Simulation summary

r2SCAN+rVV10 gives the cubic Li3Sb(111)/cubic SiC2N4(111) interface a W_sep of 0.945 J/m², a smallest cross-interface atomic separation of 1.94 Å and a dipole potential step across the interface of -0.881 eV.
r2SCAN+rVV10 gives the trigonal MgCl2(0001)/rhombohedral NiCl2(0001) interface a W_sep of 0.230 J/m², a smallest cross-interface atomic separation of 3.72 Å and a dipole potential step across the interface of 0.0150 eV.
r2SCAN+rVV10 gives P63/mmc WSe2(0001) on Cmcm BaPdS2(110), fit 2 a W_sep of 0.372 J/m², a smallest cross-interface atomic separation of 3.42 Å and a dipole potential step across the interface of 0.485 eV.
r2SCAN+rVV10 gives F-43m AlAs(110) on I41/a SrWO4(001) a W_sep of 0.855 J/m², a smallest cross-interface atomic separation of 1.86 Å and a dipole potential step across the interface of 0.974 eV.
r2SCAN+rVV10 gives the trigonal MgBr2(0001)/tetragonal HgCdTe2(112) [zincblende (110)] interface, lattice match 3 a W_sep of 0.147 J/m², a smallest cross-interface atomic separation of 3.80 Å and a dipole potential step across the interface of -0.0888 eV.
r2SCAN+rVV10 predicts that P-3m1 HfS2(0001) on Fm-3m Mg2Sn(111) has a W_sep of 0.627 J/m², a smallest cross-interface atomic separation of 2.57 Å and a dipole potential step across the interface of 1.83 eV.
r2SCAN+rVV10 gives P42/mnm IrO2(110) on Fm-3m ThGe(100) a W_sep of 3.98 J/m², a smallest cross-interface atomic separation of 2.33 Å and a Φ(IrO2) − Φ(ThGe) of 2.18 eV.
r2SCAN+rVV10 predicts that the cubic CoSi2(111)/cubic ZnS(111)A interface, lattice match 2 (remark: this method failed a lab check: work of separation) has a W_sep of 1.11 J/m².
r2SCAN+rVV10 gives the cubic SrO(100)/HfO2(100) [Pca2_1] interface a W_sep of 1.42 J/m², a smallest cross-interface atomic separation of 2.14 Å and a dipole potential step across the interface of -3.17 eV.
r2SCAN+rVV10 predicts that the hexagonal GaN(10-10)/monoclinic ScTaO4(010) interface has a W_sep of 1.92 J/m², a smallest cross-interface atomic separation of 1.96 Å and a dipole potential step across the interface of 0.609 eV.
r2SCAN+rVV10 gives the cubic PbS(100)/orthorhombic BaCu2Se2(100) interface, lattice match 2 a W_sep of 0.867 J/m², a smallest cross-interface atomic separation of 2.21 Å and a dipole potential step across the interface of -0.823 eV.
r2SCAN+rVV10 predicts that Pnma GdAlO3(001) on R-3c LaAlO3(11-20) has a W_sep of 4.02 J/m², a smallest cross-interface atomic separation of 1.87 Å and a dipole potential step across the interface of 0.111 eV.
r2SCAN+rVV10 gives P63/mmc Ti(10-10) on R-3m AgInO2(01-12) (remark: this method failed a lab check: work of separation) a W_sep of 4.93 J/m².
r2SCAN+rVV10 predicts that the tetragonal CuAl2(110)/hexagonal AlN(11-20) interface, lattice match 2 (remark: this method failed a lab check: work of separation) has a W_sep of 1.93 J/m².
r2SCAN+rVV10 predicts that the rhombohedral CaSnO3(0001)/TiO2(101) [P4_2/mnm] interface has a W_sep of 0.683 J/m², a smallest cross-interface atomic separation of 2.46 Å and a dipole potential step across the interface of -1.05 eV.
r2SCAN+rVV10 predicts that Fm-3m CaF2(110) on R-3c LaAlO3(10-14) has a W_sep of 1.04 J/m², a smallest cross-interface atomic separation of 2.27 Å and a dipole potential step across the interface of -1.62 eV.
r2SCAN+rVV10 predicts that R-3m Cs2O(0001) on Pnma Bi2S3(100) has a W_sep of 0.350 J/m², a smallest cross-interface atomic separation of 3.48 Å and a dipole potential step across the interface of -2.37 eV.
r2SCAN+rVV10 predicts that the cubic LiI(100)/tetragonal AlInAs2(001) [zincblende (100)] interface has a W_sep of 0.517 J/m², a smallest cross-interface atomic separation of 2.75 Å and a dipole potential step across the interface of -0.143 eV.
r2SCAN+rVV10 predicts that the rhombohedral B6O(10-11)/orthorhombic BiInO3(100) interface has a W_sep of 3.01 J/m², a smallest cross-interface atomic separation of 1.43 Å and a dipole potential step across the interface of 0.710 eV.
r2SCAN+rVV10 predicts that the tetragonal FeSn2(110)/rhombohedral MgPdF6(01-12) interface (remark: this method failed a lab check: work of separation) has a W_sep of 3.33 J/m².
r2SCAN+rVV10 predicts that the trigonal La2O3(0001)/cubic Ge(111) interface has a W_sep of 0.347 J/m², a smallest cross-interface atomic separation of 1.90 Å and a dipole potential step across the interface of -2.73 eV.
r2SCAN+rVV10 predicts that the cubic Li(100)/hexagonal Dy(10-10) interface has a W_sep of 1.30 J/m², a smallest cross-interface atomic separation of 3.10 Å and a Φ(Li) − Φ(Dy) of -0.423 eV.
r2SCAN+rVV10 gives the cubic Si(110)/rhombohedral RbHoO2(10-14) interface, lattice match 3 a W_sep of 1.32 J/m², a smallest cross-interface atomic separation of 1.70 Å and a dipole potential step across the interface of 3.07 eV.
r2SCAN+rVV10 gives Fm-3m CaF2(110) on F-43m ZnTe(110) a W_sep of 0.284 J/m², a smallest cross-interface atomic separation of 1.98 Å and a dipole potential step across the interface of -1.01 eV.